DFT results

| formula | symmetry | case | theory | remark | result |
|---|---|---|---|---|---|
| vacuum-separated Hf$_{0.5}$Zr$_{0.5}$O$_{2}$ (001) slab containing 6 cation planes and constructed from the tetragonal structure (space group P42/nmc) | - | uncapped, strained -1.5% along both in-plane axes, Hf and Zr each occupying every other cation plane, face indexed on a 3.6 × 3.6 × 5.2 Å lattice | HSE06 on r2SCAN+rVV10 geometries | not checked against measurements; the k-mesh can miss a band edge | mean IE of the two faces 8.55 eV; mean electron affinity of the two faces 3.21 eV; calculated energy band gap (counting any surface states) 5.34 eV |
| bare W(110) | - | reaction Ru(EtCp)2 → C14H17Ru* + H* (by C-H scission; Ru(EtCp)2 = bis(ethylcyclopentadienyl)ruthenium) at a full inhibitor layer of trimethoxy(propyl)silane (bound by Si(nPr)(OMe)3 → SiC5H13O2* + CH2O* + ½ H2; 2.0 per nm²), 1.48 nm² cell, gas at 10 Pa | transition-state theory on optB88-vdW//r2SCAN+rVV10 | not checked against measurements; the inhibitors move aside, over an unknown barrier; with estimated vibrations | activation energy for reaction out of the adsorbed state from the Arrhenius equation at 250 °C 1.21 eV; log10 of the rate constant from the adsorbed state in s⁻¹ at 250 °C 1.0; base-10 logarithm of the reverse rate coefficient in s⁻¹ at 250 °C 3.7; log10 of the reactive uptake coefficient at 250 °C -5.9 |
| amorphous In-Ga-Zn-O (In:Ga:Zn = 4:2:3) | - | O atom (neighbours Zn at 2.09 Å (which has 4 O), In at 2.16 Å (5 O), In at 2.17 Å (6 O), In at 2.22 Å (5 O); 2.58 Å from the defect) at an O vacancy holding one H (charge +1; as H on metal; the missing O was bonded to 3 In and 1 Zn; nearest metals In at 2.1 Å, In at 2.3 Å, Zn at 2.4 Å, In at 2.7 Å and Zn at 3.1 Å) | HSE06 on r2SCAN geometries | such values missed their lab check; a learned potential made the glass | ¹⁷O quadrupole coupling constant (C_Q) -2.66 MHz; quadrupole asymmetry parameter η 0.62 |
| InGaZnO$_{4}$ in the amorphous phase | - | H atom (of a hydroxyl; nearest O at 0.993 and 1.71 Å; its O has Zn at 1.97 Å (which has 4 O), Zn at 2.10 Å (5 O), In at 2.18 Å (6 O)) at interstitial H (charge -1; as a hydroxyl; nearest metals Zn at 2.4 Å, Zn at 2.5 Å, Zn at 2.6 Å, In at 2.6 Å and Ga at 2.8 Å) | HSE06 on r2SCAN geometries | such values missed their lab check, which had only other elements; a learned potential made the glass; it may ionize in a larger cell; metals trap two of the electrons, and in HSE06 such forms are almost never as stable as charge +1 | ²H quadrupolar coupling constant (C_Q) 0.207 MHz; quadrupole asymmetry parameter η 0.02 |
| F on O's site in amorphous In-Ga-Zn oxide (In:Ga:Zn = 1:1:2) | - | at an O site originally bonded to Zn at 1.98 Å, In at 2.11 Å, Zn at 2.13 Å, In at 2.21 Å | DD-PBE0 | a learned potential made the glass; not checked against measurements; one site in one model | (+1/−1) defect level below the bottom of the conduction band -0.70 eV |
| gas-phase reaction GaMe2Cl + NH3 → GaMeCl(NH2) + CH4 | - | - | PBE0-D3(BJ) | not checked against measurements; the barrier from the reactants' complex may be much higher | enthalpy of activation at 298 K (one step, relative to separated reactants) 70.6 kJ mol⁻¹; activation entropy at 298 K and 1 bar for a single step, relative to separated reactants -148 J/(mol K) |
| aqueous Si–Ge oxidation reaction between H$_{2}$O$_{2}$ and the Si(OH)$_{3}$–GeH$_{3}$ molecular cluster model of SiGe | - | 3 additional explicit water molecules, 1 M etchant, stepwise oxidation | r2SCAN-D4/SMD//B3LYP-D4 | this method missed its lab check | Gibbs free energy of the reactant complex relative to the separated reactants at 25 °C 16.4 kJ mol⁻¹; G(adduct intermediate) − G(separated reactants) at 25 °C 54.3 kJ mol⁻¹; Gibbs energy of the second transition state relative to the separated reactants (Ge-O forms, Si-Ge breaks, O-O breaks and 2 H transfers, 25 °C) 47.7 kJ/mol; ΔG$_{PC}$ relative to isolated reactants (T = 25 °C) -452.3 kJ mol⁻¹ |
| gaseous WF4Cl2 | - | name: dichlorotetrafluorotungsten | ωB97X-D3(BJ) | - | W–F distance (center to ligand) 1.837 Å; W–Cl distance (center to ligand) 2.269 Å; chlorine–tungsten–chlorine angle 180 deg; angle subtended at W by Cl and F 90 deg; F-W-F bond angle (min.) 90 deg; largest F–W–F bond angle 180 deg |
| product complex of the gas-phase protolysis NiCp2 + HI → NiCpI + CpH | - | triplet state | PW6B95-D3(BJ)//ωB97X-D3(BJ) | not checked against measurements | H$_{rel}$ (298 K, separated reactants as zero) -38.8 kJ mol⁻¹ |
| single Cu adatom on Cu(111) with 25% of the surface-layer atoms replaced by Ge | - | - | RPBE | the same calculation in r2SCAN+rVV10 missed its lab check on metal adatoms; the added element's arrangement is assumed | adsorption energy referenced to the isolated gas-phase atom (negative if bound) -2.101 eV |
| amorphous oxide of In and Zn in the atomic ratio 1:3 | - | O atom (bonded to 2 In and 2 Zn; to 3 In and 1 Zn without the defect; 2.76 Å from the defect) at an O vacancy (charge 0; the missing O was bonded to 2 In and 2 Zn; nearest metals In at 1.4 Å, Zn at 2.1 Å, In at 2.7 Å, Zn at 3.2 Å and Zn at 3.3 Å) | r2SCAN | such values missed their lab check; a learned potential made the glass; includes a lasting rearrangement of the glass | ¹⁷O quadrupole coupling constant (C_Q) 2.19 MHz; quadrupole asymmetry parameter η 0.27 |
| aqueous cleavage of the Ga-N bond of [Ga(OH)3-NH2]⁻ (a cluster model of GaN in an alkali) by H2O2 (keeping its O-O bond) | - | 3 additional explicit water molecules, 1 M etchant, pathway in which the metal first binds the incoming group | PBE0-D3(BJ)/SMD//B3LYP-D4 | this method missed its lab check; includes the metal's uptake of water; the metal may hold too few waters | Gibbs free energy of the reactant complex relative to the separated reactants at 25 °C -38.8 kJ mol⁻¹; G(TS1) − G(separated reactants) for Ga–O formation at 25 °C -11.8 kJ mol⁻¹; intermediate free energy referenced to the free reactants (bond not yet broken, entering group other than water bonded to the metal, 25 °C) -37.9 kJ mol⁻¹; Gibbs energy at 25 °C of the second transition state, where the gallium–nitrogen bond breaks, referenced to infinitely separated reactants -23.0 kJ mol⁻¹; ΔG$_{PC}$ relative to isolated reactants (T = 25 °C) -46.0 kJ mol⁻¹ |
| NiAl | Pm-3m | in tension along [110], other stresses relaxed | PBEsol | - | true tensile stress σ at ε = 1% 2.11 GPa; true tensile stress σ at ε = 2.5% 5.28 GPa; true tensile stress σ at ε = 5% 10.3 GPa; true tensile stress σ at ε = 7.5% 14.8 GPa |
| the gas-phase reaction Si(vinyl)F3 → SiHF3 + C2H2 | - | - | transition-state theory on PBE0-D3(BJ) | not checked against measurements | common logarithm of the unimolecular rate coefficient in the high-pressure limit (s⁻¹), 200 °C -28.5; common logarithm of the unimolecular rate coefficient in the high-pressure limit (s⁻¹), 300 °C -21.2; common logarithm of the unimolecular rate coefficient in the high-pressure limit (s⁻¹), 400 °C -16.0 |
| nitrogen vacancy near the Al$_{2}$O$_{3}$/GaN(0001) interface | - | interface 2: N-polar GaN(000$\bar{1}$) against Al$_{2}$O$_{3}$, site 0.9 Å into GaN with 1 Al and 3 Ga neighbours | HSE06 | one site in one model; not converged with the cell's size; this method missed its lab check | (+3/+1) charge transition level above the VBM of GaN 0.78 eV; thermodynamic transition level (+3/+1), energy below the conduction band edge of GaN 2.43 eV; Fermi level above the amorphous Al$_{2}$O$_{3}$ VBM at which charge states +3 and +1 have equal formation energy 2.23 eV; E$_{c}$ − E(+3/+1), amorphous Al$_{2}$O$_{3}$ 3.20 eV |
| rock-salt AlN co-doped with 4.17 at.% Li and 8.33 at.% Ti (cation basis) | - | stress-free, Al$_{42}$Ti$_{4}$Li$_{2}$N$_{48}$ SQS supercell, one configuration | PBEsol | the same calculation in r2SCAN+rVV10 missed its lab check | ΔE relative to wurtzite 123.6 meV per formula unit |